## CoAl(110)/Pca2_1-ZrO2(001)/CoAl(110) heterostructure under short-circuit boundary conditions, 8 cation planes thick, CsCl-type CoAl strained to fit the film, abrupt single-domain model, polarization counted from cubic fluorite, planes counted from the interface that the polarization points away from
r²SCAN+rVV10 results
remark: not checked against measurements; the electrode is strained by up to 6.5%
N(E_F) in cation plane 7: 0.0034 per eV per cation
N(E_F) in cation plane 8: 0.060 per eV per cation

## I_P point defect in unsupported 1L black phosphorus
r²SCAN+rVV10 results
remark: depends on the cell's size; not checked against measurements
formation energy when neutral (from solid I and black P): 1.41 eV
formation energy when neutral (with P from the monolayer itself and the rest from the elements): 1.51 eV

## isolated neutral Ba–Os atom pair, lowest electronic state found, the interaction energy over the bare nuclei's repulsion
scalar-relativistic r²SCAN results
remark: not checked against measurements
screening function of the repulsive pair potential at 0.9 Å: 0.00762
screening function of the repulsive pair potential at 1 Å: 0.00529
screening function of the repulsive pair potential at 1.1 Å: 0.00363

## wurtzite ZnO, magnesium-on-zinc substitution, charge 0
DFT (r2SCAN) results
remark: such values missed their lab check
mean initial-state O 1s binding energy shift of 4 atoms at 2.0 Å from the defect centre, relative to the pristine crystal: -0.26 eV
O 1s E_B(defective) − E_B(pristine) in the initial-state picture for an atom 3.2 Å from the defect centre: 0.00 eV
mean initial-state O 1s binding energy shift of 2 atoms at 3.8 Å from the defect centre, relative to the pristine crystal: -0.01 eV
O 1s E_B(defective) − E_B(pristine) in the initial-state picture for an atom 5.0 Å from the defect centre: 0.01 eV

## gas-phase reaction In(iBu)3 → In(iBu)2 + iBu
a collision-limit estimate on CCSD(T)//PBE0-D3(BJ) results
remark: not checked against measurements
log10 of an upper bound on the high-pressure rate constant in s⁻¹ at 200 °C: -7.4
log10 of an upper bound on the high-pressure rate constant in s⁻¹ at 300 °C: -2.4
log10 of an upper bound on the high-pressure rate constant in s⁻¹ at 400 °C: 1.1

## amorphous MoO3 with 4.1 OH per nm² (a model of molybdenum's native oxide), reaction MoCp2H2 → MoH(C5H5)2* + H* (MoCp2H2 = bis(cyclopentadienyl)dihydridomolybdenum), 1.46 nm² cell
optB88-vdW//r²SCAN+rVV10 results
remark: not checked against measurements; one patch of a glass that a learned potential made
ΔE, separated reactants → adsorbed products: -1.03 eV

## the reaction CH3CH2OH* → CH2CH2OH* + H* on Mo(110)
rev-vdW-DF2 results
remark: this method missed its lab check
activation energy from the adsorbed reactant: 0.63 eV
transition-state energy relative to the gas-phase reactant: -0.29 eV

## P42/nmc-phase ZrO2 whose cation sites are 18.8% Al and whose O sites are 4.69% vacant, the vacancies compensating the dopant, stress-free, one quasi-random Zr26Al6O61 cell
DFT (r2SCAN) results
remark: not checked against measurements; the tetragonal cell is distorted, and is tetragonal only on average
ε_∞ (mean): 4.63

## CH2F2 adsorption on OH- and H-covered Si(100)-2×1, one OH and one H per dimer, all OH on the same side of the row, coverage 0.85 per nm², intact
RPBE-D3//r²SCAN+rVV10 results
remark: not checked against measurements
adsorption energy (negative if bound): -0.21 eV

## [WO(C4H4O6)(OH)2(H2O)] in water, octahedral, singlet, ligand bound by 1 alcohol O and 1 carboxyl O, protonated at alcohol O and carboxyl O; ligand, in any protonation state: L-tartrate
B3LYP-D4/C-PCM with 12 explicit outer waters results
H-bond count with outer waters (solute as acceptor): 6

## gas-phase reaction SeH(OiPr) → Se + iPrOH
PBE0-D3(BJ) results
remark: not checked against measurements
enthalpy change of the reaction at 298 K: 98.8 kJ mol⁻¹
entropy of reaction at 298 K and 1 bar: 127 J/(mol K)

## gas-phase reaction [SbF3]2 → 2 SbF3
a collision-limit estimate on CCSD(T)//PBE0-D3(BJ) results
remark: not checked against measurements; the dimer is a loose pair
log10 of an upper bound on the high-pressure rate constant in s⁻¹ at 200 °C: 12.5

## Nb(CH3)* → Nb* + CH3* on the Si-terminated (10-12) surface of NbSi2
RPBE//rev-vdW-DF2 results
remark: the saddle has no imaginary mode on a rigid slab; an earlier saddle may be higher; the saddle is mainly another motion than the bond's breaking
activation energy from the adsorbed reactant: 0.65 eV

## 3C-SiC (F-43m), Ir on Si's site, charge +1, no free-carrier scattering
HSE06 (partly with r²SCAN force constants) + T-matrix and Boltzmann transport results
remark: the same calculation in r2SCAN missed its lab check on dopants that give free carriers; the defect's scattering is probably a little low; from a small supercell, whose images affect the defect strongly
lattice thermal conductivity at 300 K for a defect concentration of 1 × 10¹⁷ cm⁻³: 535 W/mK
κ_lat(300 K) at a defect concentration of 1×10¹⁸ cm⁻³: 502 W/mK
κ_ph (T = 300 K, n_def = 1 × 10¹⁹ cm⁻³): 390 W/mK
lattice thermal conductivity κ_L (300 K, 1e20 defects/cm³): 178 W/mK

## SiO2 (amorphous, low density), one CO molecule, at one cell's bottleneck, in a ring of 8 Si and 8 O atoms, centred 2.4 Å from the nearest atom of the undisturbed glass, closest contact C to O 2.61 Å
r²SCAN+rVV10 results
remark: the glass is a bond-switching model
jump length across the barrier: 4.3 Å
largest net atomic displacement in the glass network on barrier crossing: 0.3 Å
hopping barrier for that one jump from its shallower minimum, using coarser settings: 0.27 eV
activation energy for that single hop out of the deeper well (coarser computational settings): 0.66 eV

## InGaZnO4 (amorphous, low density, 5.24 g/cm³), In atom (neighbours O at 2.07, 2.11, 2.22, 2.22 and 2.29 Å; nearest metal Ga at 2.79 Å; 5.17 Å from the defect) at an O vacancy (charge +1; the missing O was bonded to 1 In, 1 Ga and 1 Zn; nearest metals Ga at 1.6 Å, Zn at 2.4 Å, In at 3.3 Å, Zn at 3.3 Å and Zn at 3.4 Å)
LAK on r²SCAN geometries results
remark: not checked against measurements; a learned potential made the glass; the isotropic part lacks core polarization; this form is never the stable one in HSE06
isotropic ¹¹⁵In HFCC: 57.8 MHz
smallest-magnitude principal value of the ¹¹⁵In hyperfine tensor: 56.9 MHz
¹¹⁵In hyperfine coupling tensor principal component (intermediate in magnitude): 56.9 MHz
largest-magnitude eigenvalue of the In-115 hyperfine matrix: 59.5 MHz

## elementary step PH2* + * → PH* + H* on Mo3Si(110) with Si termination
RPBE//rev-vdW-DF2 results
remark: not checked against measurements
ΔE_rxn (species adsorbed separately): -0.22 eV

## bare (111)-oriented iridium surface, Ta atom (in Cl4Ta; bonded to 4 Cl, and to 3 Ir of the surface) of the adsorbed product of the step TaCl5 → TaCl4* + Cl*, coverage 0.98 per nm²
r²SCAN+rVV10 results
remark: the product may have lower forms
length of the shortest tantalum–chlorine bond: 2.29 Å
maximum bond distance r_max(Ta–Cl): 2.44 Å
shortest Ta–Ir bond length to the surface: 2.39 Å
maximum bond length r_max(Ta–Ir_surf): 3.21 Å
z − z(top heavy atom of the adsorbate-free surface): 2.3 Å

## monoclinic HfO2, complex of a tungsten-on-hafnium substitution and a vacant oxygen site, in its lowest form at each charge
DFT (r2SCAN) results
remark: not checked against measurements
relaxation volume ΔV_rel of the +1 charge state, Fermi energy at the valence band edge: -5.4 Å³
relaxation volume of the defect with charge +1, electron chemical potential at the CBM: -4.5 Å³

## NH2⁺ + ZnF + 2e⁻ fragmentation channel of gas-phase ZnF(NH2) under electron impact
CCSD(T)//ωB97X-D3(BJ) results
remark: not checked against measurements
thermochemical reaction threshold ΔE(0 K): 14.75 eV

## Si2N2O on Si(001), Si dangling bond (backed by three Si, a centre of the Pb family) near the interface, 0.8 Å into the Si from interface 1, total charge 0, reaction: Si• + HF → Si-F + H
DFT (r2SCAN) results
remark: one path at one site in one model; the released atom ends up bonded, not free; an end point may not be fully relaxed; not checked against measurements
activation energy for the reverse reaction, E_a,r: 1.84 eV

## a-HfO2/a-Al2O3 stack, O atom (bonded to 1 Al at 1.81 Å and 4 Hf at 2.06 to 2.71 Å; 2.3 Å from the defect's centre; 0.5 Å into the amorphous HfO2 from the interface) at an O vacancy (charge -1; spin moment 1 μB; 1.7 Å into the amorphous HfO2 from the interface) in a stack
PBEsol ΔSCF on HSE06 geometries results
remark: atoms' shifts narrowly missed their lab check; one small model of the interface; includes a wider rearrangement of the stack
O 1s core-level shift in the initial-state approximation, with respect to the same atom in the absence of the defect: 0.07 eV
O 1s chemical shift due to final-state effects, relative to the same atom in the defect-free system: -0.27 eV

## e + CHBrI2 → I + CHBrI+ + 2e (dissociative ionization, gas phase)
CCSD(T)//ωB97X-D3(BJ) results
thermochemical reaction threshold ΔE(0 K): 9.78 eV

## baddeleyite (ZrO2), rhodium-on-zirconium substitution, net spin 3 μB at charge +2 and 2 μB at charge +1
DFT (r2SCAN) results
remark: the same atoms are lower as another defect; the host also self-traps holes; such energies were too low in their lab check
vertical photoionisation energy for hole release from charge state +2: 0.73 eV